Calculated properties

HSE06 gives the F_N-P_N complex in GaN (charge +1, spin 1/2, about C1 symmetry, nucleus: P with 4 Ga at 2.22 to 2.25 Å, part of the defect, 2.23 Å from the atom with the most spin) (remark: this charge is never the stable one) a net spin on the atom (in its Voronoi cell) of 0.025 electrons, a net s spin on the atom (in its PAW sphere) of 0.002 electrons, a net p spin on the atom (in its PAW sphere) of 0.012 electrons and a net d spin on the atom (in its PAW sphere) of 0.002 electrons. rev-vdW-DF2 predicts that the band of the bend of OH bonded to two Al (mixed with the bend of OH bonded to two Al and Ru; the lower in wavenumber of 2 such; one mode per cell) at the reacting site after the step O-H* + RuCp2 → O-Ru(C5H5)* + CpH on hydroxylated α-Al2O3(0001) (15.3 bridging OH/nm²) (A_cell = 1.4 nm²) (remark: such values missed their lab check in r2SCAN+rVV10; the product may have lower forms; less sure, as it couples to atoms that were held) has a harmonic wavenumber of 597 cm-1. r²SCAN on HSE06 geometries gives the point defect Sr_Hf in ferroelectric orthorhombic HfO2 (charge -1, spin 1/2, about C1 symmetry, nucleus: Hf with 7 O at 2.01 to 2.32 Å, 2.08 Å from the atom with the most spin) (remark: this charge is never the stable one; the electron may be partly the host's own; the isotropic part lacks core polarization) an isotropic ¹⁷⁷Hf hyperfine coupling a of -21.4 MHz and an axial ¹⁷⁷Hf hyperfine coupling b (A∥ = a + 2b) of -0.85 MHz. RPBE//r²SCAN+rVV10 predicts that the reaction O-H* + O-Ta(NMe2)4* → (O)2Ta(NMe2)3* + HNMe2 (later ligand exchange; following O-H* + Ta(NMe2)5 → O-Ta(NMe2)4* + HNMe2; the grafted Ta is bonded to two O of the surface) on monoclinic ZrO2(001) hydroxylated to 7.5 bridging OH/nm² (lateral cell size 1.07 nm²) (remark: r2SCAN+rVV10 missed its lab check on barriers) has an activation barrier of -0.41 eV and a reverse barrier (from the adsorbed products) of 0.77 eV. r²SCAN ΔSCF predicts that an O atom (of a hydroxyl; neighbours Ga at 1.93 Å (which has 4 O), Zn at 2.13 Å (4 O), Zn at 2.19 Å (4 O); H at 0.993 Å; 0.99 Å from the defect) at interstitial H (charge +1; as a hydroxyl; nearest metals Zn at 2.4 Å, Ga at 2.5 Å, Zn at 2.6 Å, Ga at 2.6 Å and Zn at 2.8 Å) in amorphous GaZnO_x (Ga/Zn = 1/5) (remark: a learned potential made the glass; without the cell's charged background, about 0.2 eV higher per unit of positive charge) has a core-level O 1s binding-energy shift (relative to its element's mean in the defect-free film) of 2.18 eV. PBEsol at r²SCAN's lattice gives the C_O-Ga_In complex in c-In2O3 (charge +2, C1 symmetry, local vibrational mode: the highest of 3 found about its light atoms, an asymmetric O-C-O stretch) (remark: its lab check passed, but had no case like this) a harmonic wavenumber of 1444 cm-1. optB88-vdW//rev-vdW-DF2 predicts that the reaction CH3CH2I* → CH3CHI* + H* on Ir(111) precovered with 7.8 CO per nm² (1.03 nm² cell) (remark: the same calculation in rev-vdW-DF2 missed its lab check on clean surfaces' barriers; the layer rearranges into a higher form than its reference, and a lower one may exist; the barrier may be too high, as the path starts above the reactants' lowest state) has an activation barrier from the adsorbed reactant of 1.67 eV. TASK predicts that Si on Zn's site near the interface of amorphous Al2O3 on ZnO(11-20) (z = 2.4 Å into ZnO, with z = 0 at interface 1) (remark: one site in one model; shallow levels aren't counted) has a stable charge across the gap of ZnO of 2 e.